Calculated properties

At the r2SCAN meta-GGA level, an O atom (bonded to 2 In and 2 Zn; 3.76 Å from the defect) at interstitial H (charge -1; as H on metal; nearest metals In at 1.9 Å, Zn at 1.9 Å, In at 2.3 Å, Ga at 3.1 Å and In at 3.3 Å) in low-density non-crystalline InGaZnO4 (mass density 4.75 g/cm³) (remark: such values missed their lab check; a learned potential made the glass; usually not the lowest form at this charge; includes a lasting rearrangement of the glass; the sign means little, as η is near 1) shows an electric quadrupole coupling constant C_Q of the O-17 nucleus of -3.04 MHz and a quadrupolar asymmetry parameter ηQ of 0.93.